Simulation summary

- La4Pd3Rh (P-1), P1 order with 50% unlike pairs: PET-MAD-S 1.6 (machine-learned potential) incompressibility 59 GPa